1. BiRuO3 in R3c, -2.4% biaxial strain parallel to (0001): PET-OMAD-S (machine-learned potential) volume per atom 11.6 Å³ per atom
2. W2BSi in P-6m2: revPBE volume per atom 13.3 Å³ per atom